Computed values

DFT-r2SCAN predicts that orthorhombic Sr3In9Ga2 (Immm, no. 71) has an absorptive part of the interband relative permittivity at 0.5 eV of 95, an absorptive part of the interband relative permittivity at 0.75 eV of 67, an absorptive part of the interband relative permittivity at 1 eV of 52, an absorptive part of the interband relative permittivity at 1.25 eV of 42, an absorptive part of the interband relative permittivity at 1.5 eV of 31 and an absorptive part of the interband relative permittivity at 2 eV of 24.
r²SCAN+rVV10 predicts that monoclinic Cs2GeS4 (C2/m, no. 12) has a conduction-band effective mass of 1.10 m_e.
r²SCAN+rVV10 predicts that monoclinic Ca2YHfSb4 (P2/m, no. 10) has a cell volume per atom of 29 Å³ per atom.
DFT-r2SCAN predicts that rhombohedral Ti3NbV8 (R3m, no. 160) has a calculated band gap of 0.0 eV.